Calculated properties

[r2SCAN+rVV10] K3BaI4 (space group P63/mmc): magnetic moment = 0.1 μ_B/atom
[r2SCAN+rVV10] BaY₂PdSe₄ (space group Cmcm, No. 63): mean atomic volume = 26 A^3/atom